[r2SCAN] GdNi3B2 (P6/mmm): bulk modulus = 195 GPa
[r2SCAN] Heusler SnNbNi2: bulk modulus = 189 GPa
[r2SCAN] cubic CdPd2Hf (Fm-3m): bulk modulus = 155 GPa
[r2SCAN+rVV10] cubic BiAuLi2 (F-43m): bulk modulus = 56 GPa
[r2SCAN] hexagonal NiLaSb (P6_3/mmc): bulk modulus = 87 GPa
[PBE] tetragonal TiErGe (P4/nmm): bulk modulus = 91 GPa
[r2SCAN+rVV10] Sn2ClF7 (P-4m2): bulk modulus = 31 GPa
[PBE] hexagonal InAuDy (P-62m): bulk modulus = 85 GPa